| crystal | case | method | sum of C atomic spin populations [electrons] | sum of Si atomic spin populations [electrons] | sum of W atomic spin populations [electrons] |
|---|---|---|---|---|---|
| β-SiC | W atom occupying a Si lattice site (W_{Si}), 3C, Q = 0, S = 1, pseudo-Td symmetry | hybrid DFT (HSE06) | 0.27 | 0.31 | 1.42 |